Computed values

At the r2SCAN+rVV10 level, Ni-doped antipolar orthorhombic Pbca HfO2 with 3.12% Ni on the cation sites and 1.56% charge-compensating O vacancies on the O sites (fully relaxed Hf31NiO63 supercell, one special quasi-random structure) shows a mean Bader charge of Ni of 1.29 e, a mean Bader charge of Hf of 2.73 e and a mean Bader charge of O of -1.36 e.
According to DFT-r2SCAN, Ni55W45 in the amorphous state (without spin polarization) (remark: a learned potential made the glass) has a mean Bader charge of Ni of -0.38 e and a mean Bader charge of W of 0.46 e.